Simulation summary

Co5Se8 (space group F-43m, No. 216), (001) surface plane, film thickness 9.7 Å / r2SCAN / E_surf: 0.43 J m-2
CsRbZn2P2 (space group P-3m1, No. 164), Ba_Cs, site fraction 1/4 / r2SCAN / substitution energy E_sub: -0.15 eV
Y3ScO6 (space group Cmc2_1, No. 36), Sc_Y× (6-fold site), 40-atom cell, chemical potentials of the pure elements / r2SCAN / ΔEf: 0.33 eV
HgZn2S2Te (space group P3m1, No. 156) / BEEF-vdW / calculated gap between the highest occupied and lowest unoccupied levels: 0.000 eV